r²SCAN+rVV10 gives an anti-aligned HfSe2 bilayer with a lateral offset midway between those of AbC AcB and AbC BaC stacking (at 2 GPa vertical pressure, sites listed from the bottom up, capitals for anions) (remark: not checked against measurements) a H − H(AbC AcB) of 25.24 meV per unit cell and an interlayer gap Δz between the interfacial atomic planes of 3.038 Å.

LDA predicts that an antiparallel bilayer of SnSe2 midway between AbC AcB and AbC BaC stacking (under a vertical pressure of 2 GPa, sites lettered from the bottom, anions in capitals) (remark: not checked against measurements) has a H − H(AbC AcB) of 55.77 meV per unit cell and an interlayer gap Δz between the interfacial atomic planes of 2.632 Å.

r²SCAN+rVV10 predicts that an antiparallel PtS2 homobilayer with the stacking sequence AbC CbA (at 1 GPa vertical pressure, sites listed from the bottom up, capitals for anions) (remark: not checked against measurements) has a H − H(AbC AcB) of 151.29 meV per unit cell and an interlayer gap Δz between the interfacial atomic planes of 3.561 Å.

rev-vdW-DF2 predicts that an antiparallel ZrSe2 homobilayer with the stacking sequence AbC CbA (at 1 GPa vertical pressure, sites listed from the bottom up, capitals for anions) (remark: not checked against measurements; sensitive to the choice of valence shells) has a H − H(AbC AcB) of 105.49 meV per unit cell and an interlayer gap Δz between the interfacial atomic planes of 3.414 Å.

r²SCAN+rVV10 predicts that an anti-aligned HfS2 bilayer with a lateral offset midway between those of AbC AcB and AbC BaC stacking (at 8 GPa vertical pressure, sites listed from the bottom up, capitals for anions) (remark: not checked against measurements) has a H − H(AbC AcB) of 54.38 meV per unit cell and an interlayer gap Δz between the interfacial atomic planes of 2.617 Å.